Computed values

Ca2YAgSe4 [P2/m] was studied in HSE06, where its mean nearest-neighbour (NN) distance of calcium for a coordination number of 6 equals 2.956 Å.

Within r²SCAN, CaMg2CdO4 [Cmmm] is found to have a mean nearest-neighbour (NN) distance of calcium for a coordination number of 6 of 2.259 Å.

BaSr2CaS4 [Cmmm] was studied in r²SCAN, where its mean nearest-neighbour (NN) distance of calcium for a coordination number of 6 equals 2.918 Å.

BaSrCa3Te5 [Cm] was studied in PBEsol, where its mean nearest-neighbour (NN) distance of calcium for a coordination number of 6 equals 3.196 Å and its mean nearest-neighbour (NN) distance of strontium for a coordination number of 6 equals 3.281 Å.